Simulation summary

SbKr3F11 in P-1 by r2SCAN+rVV10 -> energy above hull 0.0 meV/atom, cohesive energy 1.92 eV/atom, density 3.96 g/cm³, formation energy with spin-orbit coupling -1.088 eV/atom